| compound | symmetry | method | wavelength (dip in reflectance) [nm] | reflectance (dip in reflectance) [%] |
|---|---|---|---|---|
| inverse Heusler Mn$_{2}$NiIn | - | r2SCAN | 560 | 40 |
| Y$_{4}$TeSe$_{3}$ | Pm$\bar{3}$m | r2SCAN+rVV10 | 410 | 6 |
| SrSnSi | C2/m | r2SCAN | 720 | 44 |
| Mg$_{3}$PtAg$_{2}$ | P4/mmm | r2SCAN | 540 | 70 |
| Y$_{2}$In$_{3}$ | Cmce | r2SCAN | 610 | 49 |
| tetragonal PdO | P42/mmc | r2SCAN | 610 | 35 |
| Sr$_{2}$Pd$_{4}$AgBi$_{3}$ | P$\bar{4}$m2 | r2SCAN+rVV10 | 720 | 48 |
| In$_{2}$MoTeO$_{8}$ | Cmmm | r2SCAN | 500 | 12 |
| Pd2GaAl2 | P-3m1 | r2SCAN | 400 | 39 |
| Y$_{4}$HfIr$_{5}$ | P4/mmm | r2SCAN | 450 | 33 |
| Ni$_{3}$Zn$_{7}$ | C2/m | r2SCAN | 590 | 42 |
| SrNiP | P6$_{3}$/mmc | r2SCAN | 620 | 50 |
| NbRh$_{2}$ | Cmmm | r2SCAN | 510 | 61 |
| V$_{5}$Mo | P$\bar{3}$m1 | r2SCAN | 440 | 53 |
| LaSc$_{3}$Co | Pm$\bar{3}$m | r2SCAN | 720 | 45 |
| MgCu3Zn3 | P63/m | r2SCAN | 520 | 43 |